Within r²SCAN+rVV10, ScInTe3 (Cmc2_1) (orbitals: In Sc Te) is found to have a computed minimum vertical gap of the isolated monolayer minus its band gap of 0.16 eV, a monolayer ionization potential of 5.44 eV, a vacuum-level shift from one side of a freestanding layer to the other of 0.00 eV, a computed band gap shift of the free-standing single layer relative to the bulk of 0.09 eV and an isolated-layer net areal moment density m/A of 0 μB per nm².
ordered Al2SiSe0.875S0.125 (I-4) was studied in r²SCANh, where its computed E_g^SOC equals 1.87 eV, its ρ equals 2.79 g/cm3 and its decomposition energy (negative if stable) equals 71 meV atom⁻¹.
zeta-Ti4N3 was studied in r2SCAN (remark: the magnetic order is undecided), where its magnetic moment per atom equals 0.11 μB per atom.
tetragonal BaMoO4 was studied in an optimally tuned hybrid with spin-orbit coupling, where its computed band-gap energy equals 6.62 eV. Experimentally, it has an optical gap of 4.5 eV (scheelite, powder, ball-milled 5 h at 500 rpm, crystallite size 24 nm, UV-Vis absorption).